First-principles data

Within rMS-RPBEl, Nb₃Hg in Pm-3n, cubic is found to have a density of states within about 0.2 eV of the Fermi level of 1.566 states/eV per atom.
Pb₂ZrNbO₆ in R3m, rhombohedral was studied in DFT (r2SCAN), where its computed band gap equals 0.00 eV.
Ta2NbCo6Cu3 in Immm was studied in hybrid DFT (HSE06), where its computed band gap equals 0.00 eV.
Within PET-OMat-S (machine-learned potential), NbW3MoC5 in P3m1 is found to have a lowest optical phonon at the zone centre (negative if imaginary) of 89.12 cm⁻¹.
Within DFT (r2SCAN), Lu₂Ni₂Ga in Immm, orthorhombic is found to have an energy of formation of -0.61 eV/atom.
Within PET-OMat-S (machine-learned potential), Cu₂ZrP₂ in P-3m1, trigonal (remark: without LO-TO splitting) is found to have a top optical phonon of 328 cm-1.
Zr₆Al₂P in P-62m, hexagonal was studied in PET-MAD-S 1.6 (machine-learned potential), where its elastic constant C44 equals 51.81 GPa, its Poisson's ratio (Hill average) equals 0.308, its longitudinal speed of sound in a polycrystal equals 5.322 km/s, its transverse speed of sound in a polycrystal equals 2.805 km/s and its elastic Debye temperature equals 341.0 K.
GaAlAsSb in Pmm2 was studied in hybrid DFT (HSE06), where its computed band gap equals 0.83 eV.